DFT results

tetragonal Ca-Pd-Ag compound Ca5Pd2Ag in I4/mcm by r2SCAN => resistivity times mean free path along worst axis 24.3 ×10⁻¹⁶ Ω m²
orthorhombic hafnium chromium phosphide (HfCrP) in Pnma by r2SCAN => resistivity times mean free path along worst axis 60.8 ×10⁻¹⁶ Ω m²
monoclinic PtAsP in P2_1/c by r2SCAN => resistivity times mean free path along worst axis 233 ×10⁻¹⁶ Ω m²
Ti4VS8 in C2/m by r2SCAN => resistivity times mean free path along worst axis 238 ×10⁻¹⁶ Ω m²
orthorhombic Y-Pt-Au compound Y2PtAu3 in Pmm2 by r2SCAN => resistivity times mean free path along worst axis 19.3 ×10⁻¹⁶ Ω m²
YMn9Fe3 in C2/m by r2SCAN => resistivity times mean free path along worst axis 28.9 ×10⁻¹⁶ Ω m², spin polarisation of current 17 %
trigonal lanthanum bismuth oxide (LaBi2O6) in P-31m by r2SCAN => resistivity times mean free path along worst axis 132 ×10⁻¹⁶ Ω m²
rhombohedral ordered Ba0.5Sr0.5F in R-3m by r2SCAN => resistivity times mean free path along worst axis 137 ×10⁻¹⁶ Ω m²
monoclinic Mg-Ag-Zn compound Mg6Ag5Zn in P2/m by r2SCAN => resistivity times mean free path along worst axis 11.4 ×10⁻¹⁶ Ω m²
tetragonal barium silver gold silicide (BaAgAu2Si) in P4/mmm by r2SCAN => resistivity times mean free path along worst axis 34.3 ×10⁻¹⁶ Ω m²
Sc5Mg2Pd2Pt in P4/mbm by r2SCAN => resistivity times mean free path along worst axis 22.9 ×10⁻¹⁶ Ω m²
tetragonal Sc-Pt-Cu compound Sc2PtCu in P4/mmm by r2SCAN => resistivity times mean free path along worst axis 9.40 ×10⁻¹⁶ Ω m²
Ca2RhPd3Sb4 in P-4m2 by r2SCAN => resistivity times mean free path along worst axis 45.5 ×10⁻¹⁶ Ω m²
hexagonal ordered SrZnSn0.5Si0.5 in P-6m2 by r2SCAN => resistivity times mean free path along worst axis 207 ×10⁻¹⁶ Ω m²
monoclinic Ti-V-Mo compound Ti2V5Mo4 in C2/m by r2SCAN => resistivity times mean free path along worst axis 10.6 ×10⁻¹⁶ Ω m²
Rh2IrSe6 in C2/m by r2SCAN => resistivity times mean free path along worst axis 120 ×10⁻¹⁶ Ω m²
NbIrGa in P-6m2 by r2SCAN => resistivity times mean free path along worst axis 17.0 ×10⁻¹⁶ Ω m²
tetragonal Ca2Mn2Si2C in I4/mmm by r2SCAN+rVV10 => resistivity times mean free path along worst axis 48.7 ×10⁻¹⁶ Ω m²
rhombohedral Y-Zn-Al compound YZn17Al in R3m by r2SCAN => resistivity times mean free path along worst axis 19.4 ×10⁻¹⁶ Ω m²
orthorhombic Hf-Nb-Mo compound HfNb2Mo in Immm by r2SCAN => resistivity times mean free path along worst axis 9.64 ×10⁻¹⁶ Ω m²
triclinic Mo-Rh-Pt compound MoRh4Pt7 in P-1 by r2SCAN => resistivity times mean free path along worst axis 9.68 ×10⁻¹⁶ Ω m²
tetragonal Ba-Ir-Cu-Ga compound BaIrCuGa2 in P4/mmm by r2SCAN => resistivity times mean free path along worst axis 37.9 ×10⁻¹⁶ Ω m²
CaLaAu2 in Amm2 by r2SCAN => resistivity times mean free path along worst axis 30.7 ×10⁻¹⁶ Ω m²
monoclinic Tl8Po3 in C2/m by r2SCAN+rVV10 => resistivity times mean free path along worst axis 68.5 ×10⁻¹⁶ Ω m²